Calculated properties

We ran DFT (LDA) on Ge2Si [Pmn21] (-4.5% uniaxial strain along [001], other dimensions held) and found that its mean nearest-neighbor separation is 2.355 angstrom, its minimum first-shell distance around Ge is 2.345 angstrom and its distance from Ge to its farthest first-shell neighbor is 2.398 angstrom.

When cubic PtGa2 [Fm-3m] (lattice fixed to that of PtSn2) is calculated with DFT-PBEsol, the mean nearest-neighbor separation is 2.796 angstrom and the avg. NN distance at the Ga site (4 neighbors) is 2.796 angstrom.